First-principles data

crystal & case & functional & remark & result \\
\hline
1,3-dimethylimidazol-2-ylidene adsorbed on bare TiN(100) & coverage 0.86 per nm², intact & r2SCAN+rVV10 & - & shortest bond from adsorbate C to surface Ti 2.31 Å \\
GaMe3 adsorbed on bare rutile TiO2(110) & adsorbed without dissociation, 0.87/nm² & r2SCAN+rVV10 & at best metastable, as a reacted form is lower in r2SCAN+rVV10 & shortest bond from adsorbate C to surface Ti 2.72 Å; largest-magnitude change in Ga-C bond length on adsorption (signed) 0.037 Å \\
SiCH3 adsorbed on Si-terminated TiSi(210) (axes b < c < a) & - & rev-vdW-DF2 & - & shortest C–Ti bond length between adsorbate and surface 2.60 Å; shortest H–Ti bond length between adsorbate and surface 2.08 Å; shortest Si–Ti bond length between adsorbate and surface 2.44 Å; shortest adsorbate-surface Si-Si bond length 2.50 Å; longest C–H bond in the adsorbed species 1.14 Å; intramolecular C–Si bond length of the adsorbed species 1.91 Å \\
C2H5 on Si/Ti-terminated Ti5Si3(0001) & - & rev-vdW-DF2 & the program warned about an electronic state & shortest C–Ti bond length between adsorbate and surface 2.33 Å; shortest H–Ti bond length between adsorbate and surface 2.01 Å; longest C–H bond in the adsorbed species 1.14 Å; adsorbate C–C bond length 1.54 Å \\
Pt(MeCp)Me3 adsorbed on bare C54-TiSi2(001) & adsorbed without dissociation, 0.64/nm² & rev-vdW-DF2 & partly dissociated, with a bond stretched by over 18%; the thin slab distorts; the surface is metastable, as it has a lower form; at best metastable, as a reacted form is lower in r2SCAN+rVV10 & shortest bond from adsorbate C to surface Ti 2.23 Å \\
CH2N adsorbed on the Al-terminated Al3Ti(110) surface & - & rev-vdW-DF2 & - & shortest C–Ti bond length between adsorbate and surface 2.46 Å; shortest N–Al bond length between adsorbate and surface 1.88 Å; shortest N–Ti bond length between adsorbate and surface 2.24 Å; intramolecular C–H bond length of the adsorbed species 1.10 Å; intramolecular C–N bond length of the adsorbed species 1.39 Å \\